Calculated properties

Task: estimate the r2SCAN+rVV10//rev-vdW-DF2 result for acac(ads) + CH3OH(ads) → Hacac(ads) + CH3O(ads) on Rh(100) (Hacac: acetylacetone (enol), acac: acetylacetonate) (remark: the same calculation in rev-vdW-DF2 missed its lab check; close to its periodic image, so may depend on the cell's size; a lower minimum lies just before the saddle).
Answer: activation barrier from reactants adsorbed at infinite separation 0.01 eV

Task: estimate the RPBE//rev-vdW-DF2 result for the reaction Ru(Me-amd)2(CO)2* + O* → Ru(CH3NC(CH3)NCH2)(Me-amd)(CO)2* + OH* on Ru(0001) (Me-amd: N,N'-dimethylacetamidinate) (remark: the barrier may be far too high, as the path may not begin at the reactant's lowest pose).
Answer: activation barrier from reactants adsorbed at infinite separation 1.39 eV

Task: estimate the rev-vdW-DF2 result for the surface reaction between MoO2I2* and BH2* giving MoO2I* and BH2I* on molybdenum (111) (remark: this method missed its lab check; a bond is so stretched that an adsorbate may be little more than its pieces; the path's real top is probably higher; only an estimate, as no saddle converged; the top lies below the separated reactants or products).
Answer: activation barrier from reactants adsorbed at infinite separation 1.44 eV